## Cu$_{6}$Al$_{19}$S$_{32}$ in P$\bar{4}$2m
r²SCAN results
volume per atom: 20.1 Å3/atom

## Ba$_{2}$Si in Pnma
PBEsol results
volume per atom: 36.2 Å3/atom